DFT results

Compound  Space group  System  Method  Remark  Surface energy per unit area [J m-2]
tetragonal BaLi2As2  I4/mmm  (100) slab, 11.2 Å film  DFT-PBEsol  -  0.91
orthorhombic In2BPAs2  Imm2  (010) slab, 7.8 Å film  DFT-r2SCAN  -  0.53
hexagonal Cu4Ti3Ge2  P-62m  (10-10) slab, 15.9 Å film  DFT-PBEsol  -  2.16
rhombohedral Cu2NiMg4  R-3m  (0001) slab, 7.0 Å film  SevenNet-l3i5 (machine-learned potential)  -  0.67
Ba2AuO2Br  R-3m  (11-20) surface, 6.4 Å film  DFT-PBEsol  -  0.51
SrSeO4  Cmcm  (100) surface, 11.2 Å film  DFT-PBEsol  -  0.25
Y2PdGa2  C2/m  (010) surface, 8.6 Å film  DFT-HSE06  doubtful: it includes the strain energy of another functional's geometry  1.41
PbSnSSe  P21/m  (010) surface, 8.4 Å film  TPSS  doubtful: it includes the strain energy of another functional's geometry  0.17
cubic InAuZr  F-43m  (110) slab, 11.3 Å film  DFT-PBEsol  -  1.81
tetragonal RhCaAsF  P4/nmm  (100) slab, 10.0 Å film  SOGGA  doubtful: it includes the strain energy of another functional's geometry  0.97
tetragonal FeCaPN  P4/nmm  (100) slab, 7.3 Å film  DFT-r2SCAN  doubtful  1.64
rhombohedral Cu2Co5  R-3m  (11-20) slab, 4.9 Å film  DFT (LDA)  doubtful: it includes the strain energy of another functional's geometry  3.10